Calculated properties

- (2×2)-O/Ru(0001) (0.25 ML, hcp hollow), surface Ru atom (bonded to O and 9 Ru, and to Cl of the adsorbate; 1.1 Å below the adsorbate-free surface's top heavy atom; one of 2 alike) beside intact adsorbed MoOCl4, surface concentration Γ = 0.99 nm⁻²: r2SCAN+rVV10 (remark: at best metastable, as a reacted form is lower) bonded Ru–O distance 2.03 Å, shortest Ru–Ru bond 2.58 Å, largest bonded Ru–Ru distance 2.85 Å, r(Ru_surf–Cl_ads) 2.45 Å
- bare RuAl (110) substrate, Ru atom (bonded to 4 O, and to 2 Al and 2 Ru of the surface) of intact adsorbed RuO4, surface concentration Γ = 1.00 nm⁻²: r2SCAN+rVV10 (remark: partly dissociated, with a bond stretched by over 18%; at best metastable, as a reacted form is lower) bonded Ru–O distance 2.05 Å, Ru(adsorbate)-Al(surface) bond distance 2.34 Å, distance from Ru to the surface Ru atom it is bonded to 2.62 Å, vertical offset Δz from the highest non-H atom of the pre-adsorption surface 1.5 Å